First-principles data

According to optB88-vdW//rev-vdW-DF2, Al(N(CH3)2)3 on Al-terminated NiAl(100) (remark: the same calculation in rev-vdW-DF2 missed its lab check) has an E_ads (negative if bound) of -3.52 eV and a formation energy referenced to solid Al and gas-phase CH4, NH3 and H2 of 1.11 eV. At the HSE06//r2SCAN+rVV10 level, the removal of one surface atom as H2O(g) on initially bare Cu2O(111), after adsorbing 2.4 HCl per nm² (1.24 nm² cell) (remark: not checked against measurements; a rebuilt layer, which a real surface needn't reach; an upper bound) shows a lowest removal energy found among the sites, with any ligands supplied by the surface of 2.17 eV. At the r2SCAN level, an O atom (bonded to 2 In and 2 Zn; 3.37 Å from the defect) at an O vacancy holding one H (charge -1; as H on metal; the missing O was bonded to 1 In, 1 Ga and 1 Zn; nearest metals Zn at 1.5 Å, In at 2.1 Å, Ga at 2.5 Å, Zn at 3.3 Å and Zn at 3.4 Å) in amorphous phase of In-Ga-Zn-O with 5:1:3 cation stoichiometry (remark: not checked against measurements; a learned potential made the glass; it may ionize in a larger cell; metals trap two of the electrons, and in HSE06 such forms are almost never as stable as charge +1; without the cell's charged background, about 0.2 eV higher per unit of positive charge; with the core hole its sign may differ) shows an initial-state O 1s binding energy relative to the average for oxygen in the defect-free film of -0.38 eV and an initial-state O 1s core-level binding energy shift relative to the same atom in the defect-free structure of -0.60 eV. At the r2SCAN level, an O atom (bonded to 2 Ga and 1 Zn; 3.54 Å from the defect) at an O vacancy (charge +2; the missing O was bonded to 1 Ga and 3 Zn; nearest metals Zn at 2.1 Å, Zn at 2.3 Å, Ga at 2.9 Å, Zn at 2.9 Å and Zn at 3.4 Å) in amorphous phase of In-Ga-Zn-O with 1:1:2 cation stoichiometry (remark: such values missed their lab check; a learned potential made the glass) shows a ¹⁷O quadrupole coupling C_Q (eQV_zz/h) of 4.63 MHz and an electric field gradient asymmetry parameter of 0.63. At the transition-state theory with Eckart tunneling on r2SCAN-D4//ωB97X-D3(BJ) level, the gas-phase ligand-exchange reaction AlH(CH3)2 + SiH4 → AlH2(CH3) + SiH3CH3 (remark: not checked against measurements) shows a log10 rate constant (cm3 molecule-1 s-1, 100 °C, high-P limit) of -25.4, a log10 rate constant (cm3 molecule-1 s-1, 200 °C, high-P limit) of -22.9, a log10 rate constant (cm3 molecule-1 s-1, 300 °C, high-P limit) of -21.3 and a log10 rate constant (cm3 molecule-1 s-1, 400 °C, high-P limit) of -20.1. At the PBEsol on r2SCAN geometries level, an indium dopant on a tungsten site (InW) in tungsten mononitride (WN) (space group Pm-3m, cubic) (rich limits set by the pure elements or spontaneous vacancies, ignoring other compounds) (remark: not checked against measurements) shows a heat of solution of bulk indium at the W-rich limit of 3.98 eV and a heat of solution of bulk indium at the N-rich limit of 2.88 eV. At the r2SCAN+rVV10 level, the etch step *PtF5 + *F → PtF6(g) (the Pt is an adatom, and takes F from the terrace) on Pt(111) with 3.7 F per nm² on its terrace (1.07 nm² cell) (remark: its electronic state is in doubt; the open-shell product is less sure) shows a ZPE correction to the reaction energy toward the non-interacting products of 0.00 eV. At the ωB97M-V/SMD//B3LYP-D4 level, the aqueous cleavage of the In-O bond of In(OH)2(H2O)-OIn(OH)2(H2O) (a cluster model of In2O3) by OH⁻ (3 further explicit waters, etchant at 1 mol/L, hydrolysis) (remark: this method missed its lab check; includes the metal's uptake of water; the metal may hold too few waters; forms with a further bridge, which can be much lower, were left out) shows a relative electronic energy of the pre-reactive complex (separated reactants set to zero) of -152.2 kJ mol⁻¹ and an electronic energy of the product complex relative to the isolated reactants of -120.8 kJ mol⁻¹. According to r2SCAN with a full core hole, an O atom (neighbours Zn at 1.96 Å (which has 4 O), Zn at 2.02 Å (4 O), Zn at 2.08 Å (3 O), In at 2.26 Å (6 O); 2.35 Å from the defect) at an O vacancy (charge 0; the missing O was bonded to 4 Zn; nearest metals Zn at 1.6 Å, Zn at 1.6 Å, Zn at 1.7 Å, Zn at 2.1 Å and Ga at 3.5 Å) in amorphous phase of In-Ga-Zn-O with 5:1:6 cation stoichiometry (1 eV broadening, energy scale calibrated to ZnO's measured peak) (remark: such values missed their lab check; a learned potential made the glass) has an O K-edge onset energy (σ = 0.25 Mb) of 531.97 eV, a center of gravity of the O K-edge absorption from 528 to 548 eV of 538.27 eV, an O K-edge XANES peak energy (peak 1 of 3) of 534.1 eV, a hν at the 2nd of 3 O K-edge absorption maxima of 538.6 eV and an E_peak (O K-edge absorption, peak 3 of 3) of 543.8 eV. At the harmonic transition-state theory on optB88-vdW//rev-vdW-DF2 level, the reaction SiH2I2* → SiH2I* + I* on Si-terminated NbSi2(10-12) precovered with 7.8 CH3O per nm² (1.53 nm² cell) (remark: the same calculation in rev-vdW-DF2 missed its lab check on clean surfaces' barriers; the saddle has no imaginary mode on a rigid slab; the surface itself rearranges; the layer rearranges into a higher form than its reference, and a lower one may exist; any barrier to entering the layer is left out) shows a common logarithm of the reaction probability per surface collision from the gas phase at 300 °C, layer blocking not included of -26.9. According to HSE06, a nitrogen dangling bond with two Si neighbours and one Ga neighbour plus an added H atom, near the interface of Si3N4 grown on the polar faces of GaN (1.4 Å into the amorphous Si3N4 from interface 1, the Ga face, (0001), of GaN against Si3N4) (remark: one site in one model; the carrier is trapped on other atoms nearby; a lower structure may be missing; a form with H as a separate proton is probably lower; not checked against measurements) has a binding energy with respect to atomic H (positive = exothermic binding), q = 0 → 0 of 4.16 eV and a H BE w.r.t. isolated atom (Fermi level at GaN VB maximum, positive = bound) of 4.16 eV. At the optB88-vdW on rev-vdW-DF2 geometries level, an ordered monolayer of the carboxylic acid C9H18O2 (R-COOH → RCOO* + H*, R = octyl, H* on a surface anion) on wurtzite ZnO, clean (10-10) surface (2.98 molecules per nm², 1 per cell) (remark: this kind of calculation missed its lab check; such changes were mostly too negative) shows a Φ_coated − Φ_uncoated (step in E_vac at zero band bending) of -0.78 eV. At the r2SCAN level, heavily Zn-doped 4H-SiC (P6_3mc) with 2.78% substitution on the Si sublattice (1.3×10²¹ cm⁻³) (periodic array of neutral dopants, site beside 4 C (hexagonal), at the undoped r2SCAN lattice, site symmetry 3m, no spin-orbit coupling) (remark: not checked against measurements; another form is close in energy, and other methods may prefer it) shows a ΔE_CBM (doped minus undoped, host cores aligned) of 0.130 eV, a CBM spectral weight of 97 %, an atom-projected weight of Zn at the conduction band edge EC of 0.9 % and a spin splitting at the bottom of the conduction band (E_minority − E_majority) of 0.025 eV. According to HSE06 on r2SCAN geometries, an O atom (bonded to 3 In at 2.05 to 2.18 Å) in amorphous oxide of In and Zn in the atomic ratio 5:1 (defect-free, quenched sample 4) (remark: such values missed their lab check; a learned potential made the glass) has a ¹⁷O quadrupole coupling C_Q (eQV_zz/h) of 6.20 MHz. At the ωB97X-D3(BJ) level, the transition state of the gas-phase ligand exchange RhH(CO)4 + SiH3N(CH3)2 → Rh(N(CH3)2)(CO)4 + SiH4 (singlet path) shows a length of the developing silicon–hydrogen bond of 1.48 Å and a MBO(Si···H) for the bond being formed of 0.93. According to PBE0-D3(BJ) on r2SCAN+rVV10 geometries, the reaction Nb-O + NH3 → Nb-NH2 + H-O of one molecule with one Nb-O bond in amorphous Nb2O5 (at one 1.86 Å bond picked for a low product, with the attacked Nb bonded to 5 O, and the leaving O to 2 Nb at an angle of 110° to the bond) (remark: barely checked against measurements; a learned potential made the glass; other bonds change too; probably about 0.2 eV too low, to judge by coupled cluster on molecules; the search is unsure in glasses with a metal; the attacked bond doesn't fully break) has a reaction barrier measured from the molecule's most stable state beside the bond of 1.15 eV. According to PBEsol on rescaled r2SCAN geometries, a free-standing 0.62 nm thick (010) film of TiSi2 (space group Fddd) (with a the shortest axis and c the longest, 9 atomic layers, both faces Si-terminated and cut 0.72 Å above the next Ti layer, with 4.9 N atoms/nm² adsorbed in an ordered layer on the top face, 300 K, current along [100]) (remark: not checked against measurements; partly reconstructed from the ideal cut) has a ballistic-limit G/W of 2.60 G₀/nm, a ballistic conductance normalised to cross-sectional area of 0.328 ×10¹⁵ S/m², a Sharvin conductance per unit area relative to the bulk value of 0.488, a fraction of bulk conductivity at the same constant scattering time of 0.215 and a ballistic conductance normalised by that of the bare film for the same transport direction of 0.652. At the HISS level, a silicon dangling bond (three oxygen neighbors) with added sulfur near the interface between SiO2 and the polar faces of 4H-SiC (4.6 Å into the amorphous SiO2 from interface 1, the Si face, (0001), of 4H-SiC against SiO2) (remark: one site in one model; shallow levels aren't counted; a lower structure may be missing) shows a stable charge state at the VBM of 4H-SiC of 0.00 e and a q at EF = E_CBM (4H-SiC) of -1 e. At the transition-state theory on RPBE with PBEsol's prefactor level, an isolated Pt adatom at the A-type step (square microfacet) of Ti(0001) (remark: the same calculation in r2SCAN+rVV10 missed its lab check on barriers) shows a jump rate per path over the step edge to the lower terrace at 25 °C of 3.3e-08 s⁻¹, a jump rate per path over the step edge to the lower terrace at 100 °C of 0.00030 s⁻¹, a jump rate per path over the step edge to the lower terrace at 250 °C of 10 s⁻¹ and a jump rate per path over the step edge to the lower terrace at 400 °C of 3200 s⁻¹. At the HSE06 level, the titanium–hydrogen complex (Ti(Si)–H(i)) in 4H-carborundum (space group P63mc, hexagonal) (in its lowest form at each charge) (remark: not checked against measurements) shows a minimum principal component of the elastic dipole tensor, charge state -1, Fermi level at the valence band maximum (positive for expansion) of 10.7 eV, an elastic dipole tensor, middle principal component, q = -1, EF at VBM, positive if the defect expands the lattice of 10.7 eV and a largest elastic dipole eigenvalue at charge -1, Fermi energy at the valence-band maximum (positive if the lattice expands) of 12.7 eV. According to harmonic transition-state theory on RPBE//rev-vdW-DF2, the reaction Ir(CH2CHCH2)(CO)3* → Ir(CH2CCH2)(CO)3* + H* on Ir(111) precovered with 7.4 O per nm² (1.61 nm² cell) (remark: a ligand is bound by another atom than usual; an adsorbed state may be short-lived; the barrier may be far too high, as the path may not begin at the reactant's lowest pose; may be too fast, as any rise to the separated fragments isn't counted) has a log10(k1/s⁻¹), forward step, T = 200 °C of 4.1, a log10(k1/s⁻¹), forward step, T = 300 °C of 5.8 and a log10(k1/s⁻¹), forward step, T = 400 °C of 6.9. At the r2SCAN on r2SCAN+rVV10 geometries level, a free-standing (10-10) film of 6 cation layers cut from wurtzite (P63mc) GaN (2×1 cell, bare, doped with 1 Al for Ga per 33 Å² cell, dopants in the middle layers) (remark: not checked against measurements) shows a solution energy (taking up wurtzite AlN and giving off wurtzite GaN) of 0.027 eV per Al and an absolute change on doping in the vacuum-level difference between the two faces of 0.01 eV. At the rev-vdW-DF2//r2SCAN+rVV10 level, a neutral Sn atom on Si's site in clean Si(001)-(2×1) under +3.0% biaxial strain (2.51 nm² cell) (remark: r2SCAN+rVV10 missed its lab check) shows a segregation energy to the first (top) atomic layer from the 9th (negative = energetically favored) of -0.92 eV, a second-layer (first subsurface layer) segregation energy, referenced to the ninth layer, negative if favourable of -0.32 eV, a ΔE_seg (L9 → L3, trough site between dimer rows), <0 favourable of -0.37 eV, an E_seg, 9th → 3rd layer, under a dimer row (negative if favorable) of -0.08 eV, an E(layer 4, between dimer rows) − E(layer 9) of -0.25 eV and a segregation energy to the 4th atomic layer from the 9th, under a dimer row (negative = energetically favored) of 0.13 eV. At the HSE06 on r2SCAN+rVV10 geometries level, zinc blende Zn0.67Mg0.33O doped with Ge on 4.17% of cation sites, charge-compensated by cation vacancies on 4.17% of cation sites (stress-free, one quasi-random Zn28Mg16Ge2O48 cell) (remark: not checked against measurements) shows a ΔE_VBM with respect to the wurtzite phase (aligned at anion sites) of 0.01 eV and a CBM offset from the wurtzite phase with alignment at the anions of -0.16 eV.